Calculated properties

Within PET-MAD-S 1.6 (machine-learned potential), NaRhTe2 (P-3m1) (remark: without LO-TO splitting) is found to have a highest zone-center phonon frequency of 203 cm-1.

HfTi2N (Cmmm) was studied in HSE03 (remark: without LO-TO splitting), where its highest zone-center phonon frequency equals 652 cm-1.

BaAgGa (P4/nmm) was studied in PET-OMat-S (machine-learned potential) (remark: without LO-TO splitting), where its highest zone-center phonon frequency equals 134 cm-1.

Within PET-OMAD-S (machine-learned potential), SrSn5 (P6/mmm) (in the unit cell of SrIn5) (remark: without LO-TO splitting) is found to have a highest zone-center phonon frequency of 147 cm-1.

BaAsF (Cmcm) (-1% biaxial strain in the (001) plane) was studied in r2SCAN meta-GGA (remark: without LO-TO splitting), where its highest zone-center phonon frequency equals 251 cm-1.

SrNi2As2 (I4/mmm) ((100) plane strained biaxially by +3%) was studied in DFT (PBEsol) (remark: without LO-TO splitting), where its highest zone-center phonon frequency equals 243 cm-1.

MoAs2 (Fd-3m) was studied in HSE06 hybrid DFT (remark: without LO-TO splitting), where its highest zone-center phonon frequency equals 342 cm-1.

Within HSE06 hybrid DFT, SnGeSi2O8 (Cmm2) (remark: without LO-TO splitting) is found to have a highest zone-center phonon frequency of 905 cm-1.

Within rev-vdW-DF2, GeSiC2 (P-6m2) (remark: without LO-TO splitting) is found to have a highest zone-center phonon frequency of 910 cm-1.

Cu2InAlSe3S (P1) was studied in r2SCAN meta-GGA (remark: without LO-TO splitting), where its highest zone-center phonon frequency equals 403 cm-1.

Within DFT (PBEsol), MnCdZnO3 (P-3m1) (in the unit cell of MgCdZnO3) (remark: without LO-TO splitting) is found to have a highest zone-center phonon frequency of 489 cm-1.

Within rVV10, YVS4 (P-1) (1 GPa) (remark: without LO-TO splitting) is found to have a highest zone-center phonon frequency of 514 cm-1.

ZrTiSnS6 (P3m1) (-2% uniaxial strain parallel to [11-20]) was studied in PET-OMAD-S+D3(BJ) (machine-learned potential) (remark: without LO-TO splitting), where its highest zone-center phonon frequency equals 377 cm-1.

SOF2 (P1) was studied in r²SCAN+D3(BJ) (remark: without LO-TO splitting), where its highest zone-center phonon frequency equals 1263 cm-1.

TiCoSi (P63mc) was studied in HSE06 hybrid DFT (remark: without LO-TO splitting), where its highest zone-center phonon frequency equals 397 cm-1.

Within DFT (PBEsol), Al2BP3 (P3m1) (+2% uniaxial strain along [0001]) (remark: without LO-TO splitting) is found to have a highest zone-center phonon frequency of 684 cm-1.

Within PET-MAD-S 1.6 (machine-learned potential), NaTaAs2 (I-42d) (remark: without LO-TO splitting) is found to have a highest zone-center phonon frequency of 284 cm-1.

Ba4CaTe5 (I4/mmm) was studied in HSE06 hybrid DFT (remark: without LO-TO splitting), where its highest zone-center phonon frequency equals 165 cm-1.

Within MACE-MPA-0 (machine-learned potential), ZnPb4Se2Te3 (I-4m2) (in the unit cell of ZnHg4Se2Te3) (remark: without LO-TO splitting) is found to have a highest zone-center phonon frequency of 231 cm-1.

Within r2SCAN meta-GGA, NbV3Ni2 (Fmm2) (in the unit cell of Ta3NbNi2) (remark: without LO-TO splitting) is found to have a highest zone-center phonon frequency of 309 cm-1.

Rb2KTlBr4 (P2/m) was studied in r2SCAN meta-GGA (remark: without LO-TO splitting), where its highest zone-center phonon frequency equals 118 cm-1.

He (Pm-3n) was studied in DFT-LDA (remark: without LO-TO splitting), where its highest zone-center phonon frequency equals 316 cm-1.

V2S3 (R-3c) (6 GPa) was studied in PET-MAD-S 1.6 (machine-learned potential) (remark: without LO-TO splitting), where its highest zone-center phonon frequency equals 462 cm-1.

Within HSE06 hybrid DFT, InY2AlN4 (I-4) (remark: without LO-TO splitting) is found to have a highest zone-center phonon frequency of 634 cm-1.